[r2SCAN meta-GGA] AlRhFeHf (space group F-43m, cubic): sizes of spin moments (with spin-orbit coupling, Fe) = 0.73 μB
[r2SCAN+rVV10] Pb6As2PI3 (space group C2/m): field gradient Vzz (As) = -5.24 ×10²¹ V/m², field gradient's asymmetry (As) = 0.00, quadrupole coupling size (As) = 39.4 MHz, highest NQR line (As) = 19.7 MHz, field gradient Vzz (P) = -1.74 ×10²¹ V/m², field gradient's asymmetry (P) = 0.02